Computed values

- InAsO4 (space group Cmcm, #63): GGA-PBEsol ε(0) 10.5
- double perovskite TaScBa2O6: r²SCAN ε(0) 38.1
- CsHO (space group Cmc21, #36), -1.5% (001) biaxial strain: r2SCAN+D3(BJ) ε(0) 10.7
- Zn2HgBeMg2Te6 (space group C2, #5): GGA-PBEsol (remark: doubtful) ε(0) 11.3
- LiSr2O2Br (space group R-3m, #166): r2SCAN+D4 ε(0) 7.0
- SbNO (space group Cc, #9), +0.5% (001) biaxial strain: GGA-PBEsol ε(0) 8.0
- Ag2PtF6 (space group R-3): GGA-PBEsol ε(0) 7.3
- HgSnSrO2Cl2 (space group Cm, #8): r²SCAN ε(0) 13.3
- CdSnGeZnSe4 (space group Pm): GGA-PBEsol (remark: doubtful) ε(0) 23.4
- SnMgF6 (space group Fm-3m, #225), pressurized to 8 GPa: r²SCAN ε(0) 4.6
- CsBeBr3 (space group Cmc21): r²SCAN ε(0) 5.5
- tetragonal CdAg2I4 (space group I-42m, #121): r2SCAN+D4 ε(0) 6.4
- Li2NaBrI2 (space group I4/mmm, #139), pressurized to 2 GPa: GGA-PBEsol ε(0) 10.2
- MgIn2GeO6 (space group R3): r²SCAN ε(0) 11.9
- IrNaK2H6 (space group Fm-3m, #225): GGA-PBEsol ε(0) 8.8
- AgLi2AsS4 (space group I-42m, #121): r²SCAN ε(0) 7.7